* free-standing rutile (P42/mnm) SnO<sub>2</sub>(110) slab with 4 cation layers, 2×1 cell, with 2 × (O added as a peroxide) on each face per 43 Å² cell: LDA on r2SCAN+rVV10 geometries (remark: not checked against measurements) surface energy per unit area (mean of both faces, relative to the crystal and free O2 at 0 K) 1.64 J/m2, energy with respect to bulk rutile (P42/mnm) and gas-phase O<sub>2</sub> at 0 K 548.3 meV per cation, peroxide formation energy per added O, referenced to the clean slab and O<sub>2</sub> (negative = exothermic) 0.388 eV, magnitude of the vacuum-level step across the film 0.00 eV
* BN (space group F-43m), B on N's site, net spin 1 μB at charge +1 and 2 μB at charge 0: DD-r2SCAN (remark: the spin is unsure) trap level E<sub>t</sub> − E<sub>v</sub> (+/0) 1.66 eV, trap depth E<sub>c</sub> − E<sub>t</sub> (+/0) 5.02 eV
* diffusion of the interstitial N along the coincidence interface of Al3Sc(111) with Ru(0001), matched at 3:13 surface cells, rotated by 16.1°, Ru strained by 2.7% and 2.7%: PBEsol (remark: the same calculation in r2SCAN missed its lab check; an idealized interface) migration barrier along [10-1] 1.09 eV, migration barrier along [-12-1] 1.09 eV, migration barrier along the easiest direction, referenced to bulk -0.01 eV, migration barrier in the easiest direction minus the bulk's, plus the segregation energy -0.62 eV
* solid Os(C14H20Si2) (C14H20Si2 has SMILES C[Si](C)(c1ccc[cH-]1)[Si](C)(C)[c-]1cccc1), molecular crystal, space group P21/c, 4 formula units per primitive cell: r2SCAN-D4//rev-vdW-DF2 (remark: the same calculation in rev-vdW-DF2 missed its lab check on differences between like compounds) energy of sublimation in the static-lattice approximation 106.8 kJ/mol, subl. enthalpy (298 K, ΔE<sub>static</sub> − 2RT approximation) 101.8 kJ/mol, dispersion component (D4) of the static energy of sublimation 71.9 kJ/mol
* second intermediate in the aqueous cleavage of the Si-Si bond of SiH(SiH3)(OH)-SiH3 (a cluster model of silicon) by water (helped by NH3), 3 further explicit waters, etchant at 1 mol/L, associative path; at this point: with the bond broken and a new group on the center: B3LYP-D4/C-PCM silicon–silicon separation along the bond to the leaving group 4.063 angstrom
* the gas-phase ligand exchange Co(acac)2 + SiH2I2 → Co(acac)I + SiH2IOC(CH3)(CHC(CH3)(O)), acac: acetylacetonate: transition-state theory with Eckart tunneling on ωB97M-V//ωB97X-D3(BJ) (remark: not checked against measurements) log10 of the high-pressure-limit rate constant (cm³ molecule⁻¹ s⁻¹) at 100 °C -18.0, log10 of the high-pressure-limit rate constant (cm³ molecule⁻¹ s⁻¹) at 200 °C -17.6, log10 of the high-pressure-limit rate constant (cm³ molecule⁻¹ s⁻¹) at 300 °C -17.3, log10 of the high-pressure-limit rate constant (cm³ molecule⁻¹ s⁻¹) at 400 °C -17.1
* B1 MgO, S<sub>O</sub>, charge +1, spin 1/2, about D2h symmetry, nucleus: S with 6 Mg at 2.31 to 2.33 Å, part of the defect and with the most spin: PBEsol on HSE06 geometries (remark: the isotropic part lacks core polarization) ³³S hfcc a<sub>iso</sub> 8.65 MHz, ³³S axial hyperfine coupling constant b (where A∥ = a + 2b) 39.4 MHz
* Ru(0001)/a-SiO<sub>2</sub>/Ru(0001) MIM structure with 1.1 added oxygen atoms per nm², O atom (bonded to 1 Nb at 1.98 Å and 3 Ru at 2.14 to 2.20 Å; bonded to the added Nb; 1.5 Å outside the electrode's outer plane) at Nb on Si's site (2.5 Å into the amorphous SiO2 from the electrode's outer plane) in a stack: r2SCAN ΔSCF (remark: atoms' shifts narrowly missed their lab check; one small model of the interface; the shift's zero is unsure by a few tenths of an eV) O 1s XPS peak shift toward higher binding energy relative to the mean line of defect-free a-SiO<sub>2</sub> at 3–5.5 Å from the metal -1.84 eV
* rearranged form of amorphous Si<sub>3</sub>N<sub>4</sub> with F and NH, after replacing 1.7 N per nm² by 3 F each, 1.16 nm² cell: r2SCAN+rVV10 (remark: a rebuilt layer, which a real surface needn't reach; one patch of a glass that a learned potential made) vacuum level offset between the modified and unmodified surfaces (modified minus unmodified), referenced to the bulk-like region of the slab 0.57 eV
* α-quartz SiO2 (space group P3221), Al on Si's site next to interstitial Cu, charge +1, C1 symmetry, atom: the defect's Al, with 4 O as neighbours: r2SCAN on-site force constant along the stiffest axis (all other atoms fixed) 45.3 eV/Å², second-largest eigenvalue of the single-atom Hessian (all other atoms frozen) 30.3 eV/Å², self-force constant along the softest principal axis with the rest of the lattice frozen 15.1 eV/Å²
* a regular Ge-Ge bond with added H near the interface of GeO2 on Ge(001), 1.1 Å into the Ge from interface 1: HSE06 (remark: one site in one model; the passivant doesn't stay bonded at the defect; not checked against measurements) binding energy E<sub>b</sub> (> 0 if bound) with respect to the H interstitial 6.3 Å deep in Ge, for E<sub>F</sub> at the Ge VBM 1.44 eV
* gaseous SiMe(NH2)3, name: triamino(methyl)silane: G0W0@ωB97X-D3(BJ)//ωB97X-D3(BJ) (remark: not checked against measurements) ionization energy of occupied level 12, counted from the highest, degenerate levels grouped 22.2 eV, ionization energy of occupied level 13, counted from the highest, degenerate levels grouped 26.1 eV, ionization energy of occupied level 14, counted from the highest, degenerate levels grouped 26.9 eV
* gaseous SbO2Br, name: bromodioxoantimony: binary-encounter-Bethe (BEB) theory on G0W0 levels//ωB97X-D3(BJ) (remark: not checked against measurements) total electron-impact ionization cross section at 12 eV 0.0922 Å², total electron-impact ionization cross section at 15 eV 1.43 Å², total electron-impact ionization cross section at 20 eV 3.94 Å², total electron-impact ionization cross section at 30 eV 7.31 Å², total electron-impact ionization cross section at 50 eV 10.2 Å², total electron-impact ionization cross section at 70 eV 10.8 Å²
* NbSi<sub>2</sub> (niobium silicide) (space group P6<sub>2</sub>22), W impurity, rich limits set by the pure elements or spontaneous vacancies, ignoring other compounds: PBEsol on r2SCAN geometries (remark: not checked against measurements) Q<sub>int</sub> (equilibrium, Nb-rich, from the most stable site) 5.27 eV, Q<sub>int</sub> (equilibrium, Si-rich, from the most stable site) 7.24 eV
* Ni<sub>2</sub>Si (nickel silicide) (space group Pnma), isolated [100] wire in vacuum, 0.81 nm in diameter,, 24 atoms per repeat, as Ni16Si8, 300 K, current along the wire: RPBE on rescaled r2SCAN geometries (remark: not checked against measurements; partly reconstructed from the ideal cut; very sensitive to the Fermi level) Sharvin conductance 2.51 G₀, Sharvin conductance per unit cross section G<sub>Sh</sub>/A 0.361 ×10¹⁵ S/m², ballistic conductance per area normalized to the bulk value 0.548, conductivity relative to bulk at the same constant relaxation time 0.307
* RhSi (rhodium silicide) (space group Pnma), Y diffusing by the vacancy mechanism, on Rh's site, paired with a vacancy of Rh, axes b < a < c: PBEsol on r2SCAN geometries (remark: not checked against measurements; an upper bound; activation energies built on it missed their lab check) migration energy along [010] 2.56 eV, upper bound on the barrier to 3D long-range migration, E<sub>m</sub> 3.00 eV
* a-HfO<sub>2</sub> with 6.7 OH per nm², modified by swapping OH for Br at 6.7 per nm², recoil ejection of HfBr2 from the surface, kick along the outward normal to the group HfBr2 as a whole, which has 2 Hf-O and 1 Hf-Br bonds to the surface and whose Hf lies 2.07 Å below the highest atom, 1.19 nm² cell at 0 K: r2SCAN (remark: not checked against measurements; a learned potential made the glass) unrelaxed binding energy of HfBr<sub>2</sub> (cost of removal as a neutral unit, all atoms fixed) 11.63 eV
* CaF<sub>2</sub> (calcium fluoride) (space group Fm-3m), P<sub>F</sub>: r2SCAN Q<sub>Bader</sub>(P), q = +1 0.08 e
* amorphous In-Ga-Zn oxide (In:Ga:Zn = 5:1:6), O atom (bonded to 2 In and 1 Zn; 2.97 Å from the defect) at an O vacancy (charge +2; the missing O was bonded to 2 In and 2 Zn; nearest metals Zn at 2.1 Å, In at 2.2 Å, In at 2.3 Å, Zn at 2.4 Å and Zn at 3.2 Å): r2SCAN (remark: not checked against measurements; a learned potential made the glass; without the cell's charged background, about 0.2 eV higher per unit of positive charge; with the core hole its sign may differ) initial-state chemical shift of the O 1s binding energy from its mean in the defect-free film -0.40 eV, initial-state O 1s core-level shift (CLS) from the same atom's binding energy in the pristine structure 0.01 eV
* IrO<sub>3</sub> adsorbed on the Ir(100) surface: rev-vdW-DF2 (remark: some starts fell apart, so it may be short-lived) adsorption zero-point energy difference, adsorbed minus free state 0.04 eV, Bader net charge Q<sub>ads</sub> -1.17 e, change in work function due to adsorption of one adsorbate per 1.19 nm² 0.17 eV, wavenumber of the stiffest harmonic adsorbate mode 621 1/cm
* amorphous In-Ga-Zn oxide (In:Ga:Zn = 1:2:1), O atom (bonded to 2 In, 1 Ga and 1 Zn; 3.44 Å from the defect) at interstitial H (charge +1; as a hydroxyl; nearest metals Zn at 2.3 Å, In at 2.4 Å, Ga at 2.6 Å, In at 2.6 Å and Ga at 2.8 Å): LAK on r2SCAN geometries (remark: such values missed their lab check; a learned potential made the glass) ¹⁷O quadrupolar coupling constant C_Q 1.18 MHz
* wurtzite GaN (space group P63mc), Al on Ga's site next to Fe on Ga's site, charge 0, spin 5/2, about C1 symmetry, nucleus: N with 3 Ga at 1.95 Å and 1 Fe at 1.97 Å, 1.97 Å from the atom with the most spin: r2SCAN on HSE06 geometries ¹⁴N quadrupole coupling constant e²qQ/h -0.73 MHz, spin density integrated over the atom's Voronoi cell 0.186 electrons
* the gas-phase dissociative ionization e⁻ + Zr(NMe2)(OH)3 → Zr(OH)3 + NMe2⁺ (rearranged) + 2 e⁻: CCSD(T)//ωB97X-D3(BJ) (remark: not checked against measurements) reaction threshold energy from thermochemistry at 0 K 9.48 eV
* diamond-cubic Ge (space group Fd-3m), As on Ge's site next to Ga on Ge's site, in its lowest form at each charge: HSE06 minimum principal component of the elastic dipole tensor for q = 0 (positive = expansive) 0.5 eV, intermediate principal elastic dipole component, charge 0 (sign convention: positive = expansive) 0.8 eV, largest principal value of the elastic dipole tensor in charge state 0 (positive for lattice expansion) 0.8 eV